Relaxed structures from a DFT study of these cases:
- C on O's site with added H near the interface of amorphous HfO2 on amorphous InGaZn4O7
- C on O's site near the interface of amorphous HfO2 on amorphous InGaZn4O7

They can include metastable forms and reference structures, such as a clean host or a free molecule. Learned potentials proposed many of the starting structures, and made any amorphous part.

A periodic cell (CGa11Hf40In11O156Zn44, charge +2), relaxed in r2SCAN:
263
Lattice="11 0 0 0 11 0 0 0 26.5684" pbc="T T T"
O 4.346 8.574 0.203
O 10.922 7.132 0.599
In 1.462 2.493 0.824
O 2.829 6.467 0.828
O 9.687 9.53 0.839
O 6.767 8.93 0.915
Zn 0.169 10.766 1.015
Zn 7.4 7.085 1.127
O 6.233 5.532 1.328
Zn 5.895 1.764 1.379
O 1.128 4.436 1.431
Zn 2.824 8.397 1.485
In 7.949 10.508 1.576
O 5.145 10.947 1.552
O 1.817 9.972 1.688
O 10.867 1.538 1.981
Zn 4.527 6.037 1.982
Zn 10.162 8.067 2.148
Zn 3.329 0.071 2.219
O 7.792 1.403 2.385
O 2.604 1.912 2.521
O 5.417 3.236 2.524
Zn 5.529 9.098 2.5
O 8.941 4.064 2.676
Zn 6.973 4.312 2.681
Zn 1.77 5.64 2.683
Ga 9.326 2.298 2.777
O 8.543 7.202 2.795
O 4.232 7.758 2.93
O 3.476 5.332 3.602
O 7.07 9.864 3.567
Zn 0.996 1.716 3.656
In 3.821 3.166 3.773
O 0.387 6.282 3.906
O 10.362 9.084 3.94
In 9.158 5.623 4.104
O 4.032 10.624 4.057
Zn 5.885 0.209 4.356
Zn 8.249 8.615 4.426
O 10.085 1.811 4.486
O 7.176 4.889 4.599
Ga 3.696 6.995 4.661
O 2.268 8.347 4.715
Ga 0.484 7.905 4.827
Zn 10.29 10.866 4.826
O 5.201 2.041 4.982
O 1.969 3.136 4.991
O 1.322 0.252 5.222
Ga 2.816 10.041 5.228
Zn 6.531 3.34 5.44
Zn 1.105 4.948 5.463
O 8.449 7.133 5.656
O 5.177 7.377 5.69
O 10.185 4.776 5.862
O 8.891 10.334 6.047
O 2.574 6.073 6.14
Zn 6.616 6.122 6.081
Zn 9.68 2.897 6.154
Ga 1.634 1.815 6.277
O 6.102 10.832 6.381
O 0.192 7.75 6.649
O 7.839 2.389 6.721
Zn 5.462 8.984 6.72
Zn 4.916 1.383 6.759
O 5.418 4.447 6.821
O 3.444 9.538 6.945
Ga 7.753 0.486 6.963
O 3.048 1.271 7.295
O 0.254 2.396 7.277
In 9.549 6.4 7.319
Zn 3.732 5.121 7.368
Zn 2.099 7.632 7.414
Zn 9.883 9.323 7.377
O 7.661 5.532 7.928
C 0.366 10.346 8.159
In 6.651 3.691 8.412
O 6.35 8.358 8.354
O 1.402 9.621 8.417
Ga 3.014 10.734 8.407
O 5.349 2.037 8.522
O 7.992 0.259 8.748
Zn 0.644 3.791 8.655
O 10.711 5.448 8.742
O 2.625 4.174 8.762
O 3.34 7.075 8.856
O 9.271 8.21 8.876
Zn 3.44 2.492 9.247
Ga 0.34 0.989 9.293
Zn 4.648 8.382 9.459
In 6.852 6.531 9.588
O 4.303 10.309 9.66
O 2.194 0.927 9.777
In 7.586 9.437 9.834
O 10.655 2.57 9.863
O 5.377 4.989 9.938
Zn 5.676 0.855 10.003
Zn 8.451 1.456 10.32
O 7.426 3.188 10.387
In 3.304 5.576 10.367
Ga 10.331 5.899 10.45
In 10.696 8.967 10.519
O 10.241 10.972 10.469
O 8.488 6.139 10.905
O 0.582 7.18 10.892
O 6.06 8.026 10.862
O 4.288 2.11 11.009
O 7 0.098 11.134
Zn 5.648 3.535 11.37
In 3.271 10.977 11.546
O 8.828 8.968 11.571
Zn 8.473 4.281 11.676
Zn 10.843 2.644 11.79
O 10.484 4.588 11.754
O 1.554 9.763 11.806
O 2.408 4.532 11.928
O 3.72 6.916 12.063
Zn 2.066 7.944 12.1
O 9.088 1.728 12.3
Zn 9.312 10.778 12.274
Zn 2.836 2.666 12.387
Zn 8.279 7.399 12.571
Ga 5.155 7.986 12.598
O 4.724 9.789 12.565
O 1.072 1.83 12.978
Zn 6.371 10.838 12.974
O 5.145 4.065 13.159
Zn 0.363 5.557 13.2
O 3.713 0.993 13.408
O 6.54 7.052 13.426
Zn 3.44 5.165 13.536
O 8.172 4.167 13.587
O 1.355 7.162 13.711
Zn 0.991 10.927 13.713
O 6.541 1.662 13.808
O 10.18 10.028 13.842
Ga 8.266 2.336 13.892
O 9.58 6.678 13.873
Zn 6.458 5.12 14.019
O 7.149 9.618 14.291
O 2.957 3.258 14.382
Zn 10.725 8.197 14.352
Zn 4.057 10.303 14.597
Hf 4.803 2.283 14.684
O 10.89 4.281 14.686
O 4.508 8.249 14.682
O 2.146 9.761 14.831
Hf 1.15 2.739 14.993
O 9.294 1.542 15.194
Hf 9.242 5.292 15.396
O 3.082 5.797 15.382
Hf 2.555 7.751 15.377
Hf 8.729 10.355 15.379
Hf 6.493 7.881 15.534
O 0.981 0.91 15.622
O 7.247 5.933 15.641
O 4.738 0.706 15.994
O 5.104 3.806 16.02
O 0.629 7.898 16.132
O 8.468 8.361 16.102
O 8.171 3.778 16.237
O 7.516 0.468 16.558
O 10.272 9.998 16.58
O 1.839 3.365 16.816
Hf 1.316 10.314 16.88
O 5.31 6.566 17.003
O 5.854 9.109 17.015
Hf 3.377 4.707 17.093
O 2.889 8.799 17.141
Hf 8.71 2.081 17.232
O 9.782 6.041 17.173
Hf 6.565 4.718 17.394
Hf 10.1 8.052 17.471
Hf 5.811 0.083 17.666
O 1.937 0.731 18.093
O 10.214 3.52 18.074
Hf 4.43 7.927 18.189
O 10.121 1.023 18.292
O 7.206 2.862 18.33
O 2.935 6.254 18.335
Hf 0.883 2.332 18.515
O 4.839 4.269 18.489
O 0.336 9.398 18.625
O 7.629 5.82 18.758
O 8.734 8.659 18.922
O 7.444 0.275 19.017
O 4.689 9.884 18.958
O 5.057 1.491 19.212
Hf 9.512 5.113 19.203
O 2.26 3.807 19.26
O 0.261 6.865 19.348
Hf 9.314 10.608 19.565
O 5.573 7.416 19.846
Hf 4.137 3.227 20.083
Hf 1.799 5.669 20.115
Hf 7.151 1.972 20.32
Hf 7.609 7.686 20.294
O 8.6 3.625 20.385
Hf 1.019 8.754 20.378
O 0.577 1.989 20.511
O 2.347 10.303 20.54
Hf 4.307 10.958 20.555
O 2.689 7.558 20.684
O 10.895 4.68 20.75
O 8.929 1.104 20.857
O 8.928 6.398 20.941
O 10.824 10.319 21.05
O 5.851 3.411 21.106
O 3.283 1.661 21.168
O 3.539 5.005 21.217
O 8.289 9.502 21.292
O 6.109 0.503 21.442
Hf 9.962 2.723 21.563
Hf 4.637 7.351 21.692
Hf 1.54 0.703 21.813
O 4.649 9.421 21.898
O 10.896 7.963 22.085
O 6.658 7.959 22.176
O 1.354 5.916 22.363
Hf 10.166 5.876 22.468
O 7.802 2.504 22.681
O 5.69 5.866 22.698
Hf 6.523 10.016 22.724
Hf 9.812 9.847 22.832
O 10.802 1.122 22.943
O 1.693 3.249 22.964
Hf 6.492 4.043 22.968
O 1.641 9.692 22.972
O 10.247 3.911 23.198
Hf 2.922 4.666 23.165
O 8.23 5.466 23.441
O 3.522 7.237 23.411
Hf 1.497 7.71 23.456
O 4.581 3.449 23.628
O 8.22 10.848 23.585
O 2.348 0.973 23.752
O 8.787 8.238 23.797
Hf 7.052 7.048 24.112
O 5.67 0.555 24.246
Hf 0.485 2.443 24.468
O 10.938 6.693 24.528
O 5.992 8.858 24.531
Hf 7.708 1.489 24.649
O 10.765 9.633 24.697
Hf 4.025 1.852 24.84
Zn 9.066 4.114 24.879
Hf 1.813 10.414 24.949
O 7.124 3.556 24.976
O 2.46 5.613 24.954
O 9.496 2.052 25.107
O 5.537 6.108 25.312
O 2.111 8.396 25.299
Hf 3.84 7.127 25.52
O 2.341 2.877 25.567
Hf 9.81 8.089 25.633
O 10.898 4.083 25.707
O 3.613 10.987 25.781
O 8.172 6.96 25.913
O 0.798 0.839 26.029
Hf 5.507 10.15 26.074
Zn 5.864 4.377 26.277
Hf 0.963 5.622 26.334
O 7.194 0.417 26.356
O 5.04 2.593 26.377

A periodic cell (CGa11Hf40In11O156Zn44, charge +2), relaxed in r2SCAN:
263
Lattice="11 0 0 0 11 0 0 0 26.5684" pbc="T T T"
O 4.419 8.601 0.141
O 0.004 7.084 0.535
O 2.989 6.462 0.653
In 1.597 2.442 0.857
O 6.841 8.953 0.887
O 9.799 9.466 0.891
Zn 7.389 7.087 1.07
Zn 0.267 10.735 1.063
O 6.24 5.532 1.304
Zn 5.975 1.759 1.372
Zn 2.889 8.341 1.423
O 1.371 4.414 1.47
In 8.065 10.501 1.526
O 5.219 10.946 1.554
O 1.885 9.897 1.735
Zn 4.483 6 1.912
O 10.972 1.53 2.027
Zn 10.272 7.899 2.156
Zn 3.407 10.992 2.235
O 7.88 1.397 2.319
O 2.726 1.802 2.511
Zn 5.613 9.124 2.465
O 5.517 3.201 2.564
Zn 7.023 4.345 2.645
Ga 9.397 2.311 2.724
O 8.987 4.077 2.65
O 8.526 7.187 2.745
O 4.327 7.781 2.858
Zn 1.595 5.124 3.205
O 3.572 5.381 3.585
O 0.22 6.46 3.649
O 7.16 9.902 3.572
Zn 1.078 1.8 3.743
In 3.861 3.165 3.721
O 10.31 9.107 4.003
In 9.172 5.641 4.08
O 4.136 10.523 4.106
Zn 8.256 8.517 4.274
Zn 5.96 0.211 4.354
O 1.841 3.479 4.443
O 10.038 1.834 4.472
Ga 3.774 7.02 4.537
O 7.199 4.9 4.593
O 2.294 8.276 4.665
Zn 10.252 10.901 4.705
Ga 0.494 7.887 4.784
O 5.246 1.995 4.97
O 1.351 0.242 5.159
Ga 2.813 9.992 5.172
Zn 6.533 3.338 5.385
O 8.394 7.198 5.674
O 5.151 7.383 5.718
Zn 1.106 4.588 5.903
O 10.123 4.905 5.853
Zn 9.662 2.998 6.037
Zn 6.607 6.123 6.06
O 2.509 5.932 6.215
O 9.39 10.734 6.435
O 6.291 10.819 6.462
O 0.266 7.796 6.632
Zn 4.968 1.331 6.739
Zn 5.537 8.975 6.721
Ga 1.293 1.25 6.761
O 7.869 2.469 6.767
O 5.42 4.403 6.788
O 0.506 2.901 6.918
O 3.328 9.386 6.926
Ga 7.885 0.584 7.061
O 3.138 1.155 7.256
Zn 3.698 4.921 7.325
In 9.511 6.473 7.319
Zn 2.197 7.535 7.341
Zn 10.262 9.335 7.376
O 7.592 5.604 7.957
Ga 2.885 10.542 8.321
In 6.655 3.701 8.388
O 6.327 8.458 8.435
C 0.779 0.384 8.471
O 5.372 2.032 8.509
O 0.958 9.919 8.519
Zn 0.5 3.762 8.729
O 10.672 5.519 8.744
O 2.523 4.157 8.787
O 9.389 8.424 8.845
O 8.261 0.478 8.902
Zn 3.252 2.382 9.045
O 3.191 7.238 8.999
Ga 10.102 0.958 9.225
O 1.783 0.862 9.405
In 6.727 6.511 9.643
Zn 4.615 8.406 9.563
O 4.078 10.3 9.702
O 10.232 2.694 9.769
O 5.191 5.025 9.871
In 7.653 9.424 9.867
Zn 5.407 0.807 9.953
In 3.131 5.624 10.346
In 10.874 9.107 10.445
O 7.205 3.34 10.48
Ga 10.28 5.962 10.462
O 10.268 0.039 10.795
Zn 7.904 1.581 10.753
O 3.965 2.037 10.884
O 8.429 6.184 10.883
O 0.541 7.217 10.932
O 6.013 8.022 10.918
O 6.745 0.04 11.063
Zn 5.378 3.595 11.295
O 8.839 8.961 11.556
In 3.235 10.94 11.641
Zn 10.679 2.522 11.685
Zn 8.429 4.359 11.711
O 10.429 4.562 11.694
O 1.564 9.744 11.855
O 2.27 4.583 11.955
O 3.687 6.88 12.108
Zn 2.024 7.904 12.16
O 8.931 1.673 12.411
Zn 2.662 2.68 12.365
Zn 9.271 10.7 12.408
Zn 8.25 7.437 12.58
O 4.695 9.77 12.624
Ga 5.108 7.958 12.668
O 0.945 1.813 12.93
Zn 6.327 10.822 13.031
O 5.051 4.046 13.13
Zn 0.458 5.431 13.112
O 3.661 1.004 13.408
O 6.521 7.025 13.443
Zn 3.385 5.172 13.549
O 8.101 4.153 13.59
O 1.34 7.08 13.75
Zn 0.959 10.891 13.727
O 6.476 1.659 13.825
O 9.528 6.65 13.847
O 10.185 9.955 13.928
Ga 8.199 2.345 14.034
Zn 6.387 5.095 14.005
O 2.858 3.245 14.342
O 7.189 9.603 14.267
Zn 10.705 8.099 14.367
O 10.853 4.25 14.626
Hf 4.726 2.293 14.676
O 4.505 8.212 14.694
Zn 4.036 10.286 14.655
O 2.149 9.708 14.807
Hf 1.067 2.69 14.982
O 9.339 1.532 15.235
Hf 9.21 5.257 15.333
O 3.075 5.767 15.409
Hf 2.552 7.718 15.403
Hf 8.741 10.305 15.441
O 0.986 0.84 15.588
O 7.218 5.891 15.629
Hf 6.499 7.85 15.556
O 4.693 0.709 15.993
O 5.055 3.804 16.008
O 0.632 7.915 16.148
O 8.458 8.329 16.123
O 8.137 3.71 16.186
O 7.485 0.491 16.51
O 10.248 9.973 16.695
O 1.794 3.32 16.782
Hf 1.308 10.275 16.885
O 5.354 6.616 17.01
O 5.848 9.145 16.995
Hf 3.332 4.67 17.115
O 9.754 6 17.095
O 2.911 8.817 17.129
Hf 8.699 2.061 17.276
Hf 6.577 4.738 17.389
Hf 10.137 7.975 17.523
Hf 5.806 0.111 17.648
O 1.927 0.709 18.081
O 10.208 3.505 18.067
Hf 4.445 7.957 18.189
O 10.159 1.022 18.303
O 2.933 6.277 18.296
O 7.231 2.936 18.356
Hf 0.884 2.318 18.508
O 4.852 4.308 18.468
O 7.66 5.849 18.739
O 0.435 9.301 18.661
O 8.76 8.681 18.92
O 7.504 0.369 18.959
O 4.714 9.916 18.968
O 5.087 1.522 19.192
O 2.288 3.841 19.181
Hf 9.549 5.121 19.179
O 0.167 6.711 19.198
Hf 9.328 10.622 19.58
O 5.604 7.436 19.823
Hf 4.172 3.273 20.072
Hf 1.788 5.69 20.069
Hf 7.195 2.028 20.33
Hf 7.642 7.687 20.275
O 8.626 3.66 20.416
O 0.611 2.037 20.513
Hf 1.117 8.878 20.452
Hf 4.366 0.018 20.561
O 2.717 7.579 20.62
O 2.401 10.4 20.582
O 10.918 4.677 20.758
O 8.963 1.143 20.856
O 8.952 6.411 20.938
O 10.853 10.394 21.049
O 5.876 3.448 21.105
O 3.339 1.73 21.166
O 3.53 4.993 21.187
O 8.323 9.537 21.28
O 6.167 0.539 21.43
Hf 9.994 2.76 21.582
Hf 4.679 7.388 21.67
Hf 1.586 0.811 21.85
O 4.709 9.459 21.875
O 10.946 7.977 22.039
O 6.702 7.983 22.151
O 1.387 5.923 22.313
Hf 10.189 5.9 22.465
O 5.723 5.893 22.644
O 7.825 2.534 22.681
Hf 6.597 10.033 22.695
Hf 9.888 9.876 22.848
O 1.688 3.186 22.933
O 1.604 9.701 22.948
O 10.841 1.149 22.983
Hf 6.517 4.08 22.973
Hf 2.903 4.632 23.124
O 10.275 3.941 23.23
O 8.252 5.483 23.431
O 3.56 7.307 23.359
Hf 1.528 7.692 23.452
O 4.599 3.482 23.629
O 8.278 10.88 23.569
O 2.463 0.953 23.741
O 8.841 8.262 23.775
Hf 7.109 7.08 24.086
O 5.715 0.6 24.245
Hf 0.484 2.484 24.526
O 10.96 6.71 24.462
O 6.053 8.895 24.499
Hf 7.749 1.516 24.636
O 10.792 9.664 24.727
Hf 4.076 1.871 24.845
O 2.462 5.67 24.844
Zn 9.104 4.173 24.916
Hf 1.855 10.427 24.932
O 7.165 3.576 24.975
O 9.525 2.088 25.15
O 5.609 6.119 25.26
O 2.16 8.428 25.274
Hf 3.918 7.16 25.45
O 2.368 2.916 25.553
Hf 9.882 8.071 25.622
O 3.654 0.017 25.802
O 10.943 4.124 25.75
O 8.226 6.966 25.888
O 0.858 0.84 26.051
Hf 5.557 10.18 26.054
O 7.256 0.426 26.335
Zn 5.899 4.393 26.26
O 5.072 2.611 26.4
Hf 1.123 5.589 26.411

A periodic cell (CGa11Hf40In11O156Zn44, charge +2), relaxed in r2SCAN:
263
Lattice="11 0 0 0 11 0 0 0 26.5684" pbc="T T T"
O 4.344 8.572 0.204
O 10.926 7.13 0.603
In 1.461 2.495 0.821
O 2.832 6.464 0.835
O 9.689 9.524 0.845
O 6.76 8.925 0.922
Zn 0.168 10.765 1.009
Zn 7.401 7.085 1.131
O 6.233 5.532 1.333
Zn 5.901 1.763 1.376
O 1.131 4.436 1.436
Zn 2.822 8.395 1.484
O 5.152 10.95 1.539
In 7.948 10.501 1.577
O 1.814 9.969 1.685
O 10.871 1.536 1.976
Zn 4.533 6.046 1.997
Zn 3.332 0.071 2.2
Zn 10.176 8.067 2.156
O 7.793 1.401 2.381
O 2.608 1.91 2.515
O 5.423 3.23 2.529
Zn 5.517 9.105 2.511
O 8.945 4.059 2.675
Zn 6.979 4.306 2.677
Zn 1.784 5.643 2.681
Ga 9.33 2.292 2.773
O 8.552 7.204 2.795
O 4.219 7.759 2.943
O 3.482 5.333 3.622
O 7.08 9.86 3.564
Zn 1.003 1.709 3.651
In 3.823 3.161 3.77
O 0.403 6.281 3.914
O 10.384 9.072 3.956
O 4.053 10.593 4.017
In 9.152 5.624 4.101
Zn 5.895 0.209 4.35
Zn 8.257 8.619 4.433
O 10.092 1.799 4.48
O 7.175 4.873 4.599
Ga 3.693 6.996 4.684
O 2.282 8.343 4.788
Zn 10.317 10.858 4.834
Ga 0.5 7.896 4.852
O 5.184 2.023 4.986
O 1.967 3.136 4.983
O 1.352 0.261 5.224
Ga 2.852 10.051 5.229
Zn 6.532 3.311 5.425
Zn 1.083 4.93 5.443
O 8.434 7.128 5.654
O 5.174 7.372 5.707
O 10.167 4.773 5.854
Zn 9.677 2.891 6.138
Zn 6.602 6.108 6.069
O 8.919 10.327 6.052
O 2.554 6.028 6.171
Ga 1.637 1.824 6.28
O 6.15 10.838 6.362
O 7.845 2.388 6.72
O 0.172 7.706 6.669
Zn 5.479 8.995 6.72
Zn 4.916 1.337 6.766
O 5.421 4.411 6.8
O 3.57 9.7 6.92
Ga 7.783 0.488 6.966
O 3.045 1.36 7.342
O 0.242 2.398 7.262
Zn 3.697 4.959 7.29
In 9.519 6.384 7.319
Zn 9.877 9.318 7.405
Zn 1.965 7.453 7.53
O 7.638 5.526 7.927
C 0.386 10.331 8.147
O 1.448 9.632 8.336
In 6.652 3.677 8.406
O 6.33 8.36 8.368
Ga 3.037 10.767 8.405
O 5.365 2.021 8.522
O 8.035 0.246 8.748
Zn 0.617 3.773 8.653
O 10.723 5.456 8.734
O 2.606 4.174 8.759
O 9.254 8.194 8.884
O 3.236 7.157 8.959
Zn 3.432 2.49 9.243
Ga 0.337 0.961 9.306
Zn 4.625 8.404 9.472
In 6.831 6.532 9.588
O 4.305 10.332 9.682
O 2.185 0.918 9.797
In 7.571 9.438 9.839
O 10.634 2.546 9.856
O 5.357 4.992 9.922
Zn 5.665 0.874 10.034
Zn 8.456 1.461 10.313
O 7.417 3.189 10.385
In 3.291 5.576 10.363
Ga 10.313 5.892 10.445
In 10.684 8.957 10.535
O 10.25 10.959 10.492
O 8.472 6.13 10.899
O 0.561 7.168 10.903
O 6.041 8.022 10.869
O 4.279 2.132 11.004
O 7.002 0.1 11.135
Zn 5.64 3.552 11.363
O 8.811 8.963 11.575
In 3.255 10.966 11.554
Zn 8.461 4.276 11.681
O 10.471 4.577 11.743
Zn 10.837 2.634 11.787
O 1.548 9.741 11.806
O 2.387 4.532 11.924
O 3.721 6.89 12.092
Zn 2.068 7.925 12.093
O 9.081 1.727 12.299
Zn 9.294 10.775 12.279
Zn 2.83 2.667 12.383
Zn 8.271 7.39 12.571
Ga 5.149 7.979 12.609
O 4.718 9.783 12.572
O 1.069 1.824 12.977
Zn 6.365 10.832 12.976
O 5.142 4.067 13.156
Zn 0.369 5.544 13.184
O 3.713 0.993 13.401
O 6.537 7.046 13.432
Zn 3.439 5.173 13.527
O 8.167 4.163 13.591
O 1.351 7.155 13.709
Zn 0.981 10.924 13.718
O 6.538 1.658 13.807
O 10.174 10.022 13.841
Ga 8.262 2.332 13.893
O 9.576 6.671 13.867
Zn 6.452 5.115 14.029
Zn 10.721 8.188 14.346
O 7.145 9.615 14.293
O 2.955 3.259 14.376
Zn 4.055 10.302 14.599
Hf 4.8 2.282 14.68
O 10.89 4.277 14.679
O 4.506 8.246 14.687
O 2.144 9.761 14.83
Hf 1.152 2.738 14.993
O 9.291 1.536 15.193
Hf 9.243 5.288 15.392
O 3.08 5.795 15.383
Hf 2.551 7.748 15.373
Hf 8.726 10.351 15.38
Hf 6.492 7.877 15.536
O 0.978 0.909 15.623
O 7.248 5.93 15.646
O 4.735 0.705 15.992
O 5.107 3.805 16.017
O 0.626 7.897 16.128
O 8.467 8.357 16.103
O 8.174 3.775 16.238
O 7.514 0.465 16.559
O 10.27 9.996 16.582
O 1.841 3.362 16.815
Hf 1.314 10.31 16.879
O 5.309 6.561 17.005
O 5.853 9.106 17.017
Hf 3.379 4.706 17.091
O 2.887 8.794 17.14
Hf 8.711 2.078 17.231
O 9.783 6.037 17.17
Hf 6.568 4.714 17.395
Hf 10.1 8.047 17.47
Hf 5.809 0.081 17.666
O 1.936 0.726 18.093
O 10.216 3.517 18.074
Hf 4.428 7.924 18.188
O 10.121 1.02 18.293
O 7.207 2.857 18.33
O 2.936 6.25 18.338
Hf 0.884 2.328 18.515
O 4.84 4.263 18.488
O 0.337 9.392 18.624
O 7.631 5.817 18.758
O 8.735 8.655 18.922
O 7.442 0.268 19.018
O 4.686 9.882 18.957
O 5.057 1.487 19.212
Hf 9.515 5.11 19.202
O 2.259 3.802 19.262
O 0.259 6.857 19.347
Hf 9.312 10.604 19.565
O 5.572 7.413 19.846
Hf 4.138 3.224 20.083
Hf 1.799 5.664 20.116
Hf 7.151 1.968 20.319
Hf 7.609 7.68 20.293
O 8.601 3.621 20.384
Hf 1.019 8.751 20.379
O 0.577 1.985 20.511
O 2.348 10.298 20.541
Hf 4.308 10.954 20.556
O 2.688 7.553 20.687
O 10.896 4.676 20.752
O 8.929 1.1 20.857
O 8.928 6.393 20.942
O 10.824 10.315 21.05
O 5.851 3.406 21.106
O 3.283 1.657 21.167
O 3.541 5.001 21.218
O 8.289 9.497 21.293
O 6.109 0.499 21.443
Hf 9.961 2.719 21.564
Hf 4.638 7.346 21.692
Hf 1.54 0.699 21.812
O 4.651 9.416 21.898
O 10.897 7.958 22.086
O 6.659 7.954 22.176
O 1.355 5.91 22.366
Hf 10.166 5.872 22.469
O 7.805 2.501 22.681
O 5.691 5.861 22.7
Hf 6.525 10.011 22.723
Hf 9.814 9.841 22.833
O 10.803 1.118 22.943
O 1.695 3.245 22.963
Hf 6.494 4.039 22.969
O 1.638 9.688 22.973
O 10.249 3.907 23.199
Hf 2.923 4.662 23.167
O 8.232 5.462 23.443
O 3.524 7.232 23.412
Hf 1.499 7.706 23.456
O 4.583 3.444 23.628
O 8.221 10.844 23.583
O 2.351 0.969 23.75
O 8.789 8.234 23.799
Hf 7.054 7.044 24.113
O 5.671 0.552 24.247
Hf 0.487 2.44 24.466
O 10.94 6.689 24.531
O 5.993 8.853 24.53
Hf 7.711 1.484 24.649
O 10.764 9.63 24.701
Hf 4.027 1.848 24.84
Zn 9.068 4.109 24.881
Hf 1.813 10.411 24.948
O 7.125 3.551 24.977
O 2.462 5.609 24.958
O 9.498 2.049 25.108
O 5.539 6.105 25.314
O 2.113 8.393 25.299
Hf 3.842 7.124 25.522
O 2.344 2.874 25.565
Hf 9.812 8.085 25.637
O 10.9 4.079 25.711
O 3.613 10.983 25.781
O 8.173 6.958 25.916
O 0.8 0.837 26.027
Hf 5.509 10.146 26.074
Zn 5.865 4.376 26.278
Hf 0.964 5.62 26.337
O 7.202 0.406 26.352
O 5.041 2.592 26.378
